DFT results

Task: estimate the r2SCAN result for Ba3MgTa2O9 (#164).
Answer: one-dimensional r.m.s. amplitude of vibration of barium atoms at 298 K 0.075 Å, one-dimensional r.m.s. amplitude of vibration of magnesium atoms at 298 K 0.071 Å, one-dimensional r.m.s. amplitude of vibration of tantalum atoms at 298 K 0.053 Å and one-dimensional r.m.s. amplitude of vibration of oxygen atoms at 298 K 0.081 Å